DFT results

G0W0 from r2SCAN predicts that rhombohedral BiAlO3 (space group R3c) has a computed Eg,dir − Eg (G0W0, no excitonic effects) of 0.06 eV. r2SCAN gives the (100) surface of half-Heusler MgNiBi (space group F-43m) (no spin) a WF of 4.1 eV.